First-principles data

Calculations on an inhibitor layer of HCOOH (bound by HCOOH → CHO2* + ½ H2) on bare (100) face of TiN (cell footprint 1.78 nm²) with optB88-vdW//r2SCAN+rVV10 (remark: r2SCAN+rVV10 missed its lab check on layers' densities and losses; its electronic state is in doubt) yield a stepwise reaction energy per added molecule for a coverage increase from 0 to 0.6 molecules/nm² of -2.39 eV, a stepwise reaction energy per added molecule for a coverage increase from 0.6 to 1.1 molecules/nm² of -2.39 eV, a stepwise reaction energy per added molecule for a coverage increase from 1.1 to 1.7 molecules/nm² of -2.41 eV, a stepwise reaction energy per added molecule for a coverage increase from 1.7 to 2.2 molecules/nm² of -2.38 eV, a stepwise reaction energy per added molecule for a coverage increase from 2.2 to 3.4 molecules/nm² of -2.38 eV and a stepwise reaction energy per added molecule for a coverage increase from 3.4 to 3.9 molecules/nm² of -2.35 eV. With rev-vdW-DF2//r2SCAN+rVV10, we obtain for an inhibitor layer of trichloro(propyl)silane (bound by Si(nPr)Cl3 + H* → SiC3H7Cl2* + HCl) on a-SiO2 slab with 4.1 surface OH per nm² (cell footprint 1.45 nm²) (remark: r2SCAN+rVV10 missed its lab check on layers' densities and losses; one patch of a glass that a learned potential made; the slab has a lower form; this layer may not form) a stepwise reaction energy per added molecule for a coverage increase from 0 to 0.7 molecules/nm² of -0.65 eV, a stepwise reaction energy per added molecule for a coverage increase from 0.7 to 1.4 molecules/nm² of -0.45 eV, a stepwise reaction energy per added molecule for a coverage increase from 1.4 to 2.1 molecules/nm² of -0.40 eV, a stepwise reaction energy per added molecule for a coverage increase from 2.1 to 2.8 molecules/nm² of -0.13 eV and a stepwise reaction energy per added molecule for a coverage increase from 2.8 to 3.4 molecules/nm² of 0.22 eV. Calculations on an inhibitor layer of butanoic acid (bound by nPrCOOH → C4H7O2* + ½ H2) on clean (111) facet of Cu (cell footprint 1.48 nm²) with optB88-vdW//r2SCAN+rVV10 (remark: r2SCAN+rVV10 missed its lab check on layers' densities and losses) yield a stepwise reaction energy per added molecule for a coverage increase from 4 to 4.7 molecules/nm² of -1.18 eV, a stepwise reaction energy per added molecule for a coverage increase from 4.7 to 5.4 molecules/nm² of -0.94 eV, a stepwise reaction energy per added molecule for a coverage increase from 5.4 to 6.1 molecules/nm² of -0.15 eV and a stepwise reaction energy per added molecule for a coverage increase from 6.1 to 6.7 molecules/nm² of 0.73 eV. Calculations on an inhibitor layer of butylsilane (bound by SiH3(nBu) + H* → SiC4H11* + H2) on a-Al2O3 slab with 7.2 surface OH per nm² (cell footprint 1.11 nm²) with r2SCAN+rVV10 (remark: this method missed its lab check on layers' densities and losses; one patch of a glass that a learned potential made; sensitive to the site; the slab has a lower form) yield a stepwise reaction energy per added molecule for a coverage increase from 0 to 0.9 molecules/nm² of -1.57 eV, a stepwise reaction energy per added molecule for a coverage increase from 0.9 to 1.8 molecules/nm² of -1.58 eV, a stepwise reaction energy per added molecule for a coverage increase from 1.8 to 2.7 molecules/nm² of -1.17 eV and a stepwise reaction energy per added molecule for a coverage increase from 2.7 to 3.6 molecules/nm² of -1.07 eV. Calculations on an inhibitor layer of (diethylamino)trimethylsilane (bound by SiMe3(NEt2) → SiC7H18N* + ½ H2) on clean (0001) facet of Ru (cell footprint 1.57 nm²) with RPBE//r2SCAN+rVV10 (remark: r2SCAN+rVV10 missed its lab check on layers' densities and losses; a molecule has in effect broken) yield a stepwise reaction energy per added molecule for a coverage increase from 0 to 0.6 molecules/nm² of 1.09 eV and a stepwise reaction energy per added molecule for a coverage increase from 0.6 to 1.3 molecules/nm² of 1.57 eV. Calculations on an inhibitor layer of (dimethylamino)trimethylsilane (bound by SiMe3(NMe2) + F* → C2H6N* + SiC3H9F) on amorphous HfO2 with 6.7 F per nm² (1.19 nm² cell) with r2SCAN+rVV10 (remark: this method missed its lab check on layers' densities and losses; one patch of a glass that a learned potential made; the slab has a lower form; this layer may not form) yield a stepwise reaction energy per added molecule for a coverage increase from 0 to 0.8 molecules/nm² of -0.38 eV and a stepwise reaction energy per added molecule for a coverage increase from 0.8 to 1.7 molecules/nm² of -0.11 eV. With rev-vdW-DF2, we obtain for an ordered monolayer of the phosphonic acid C4H11O3P (R-PO(OH)2 → RPO3H* + ½ H2, R = butyl) on bare Mo(110) (remark: not checked against measurements; a small difference, which magnifies errors) a reaction energy per additional molecule as coverage goes from 3.58 to 4.09 nm⁻² (negative if favourable) of -3.1 eV and a reaction energy per additional molecule as coverage goes from 4.09 to 4.77 nm⁻² (negative if favourable) of -3.8 eV.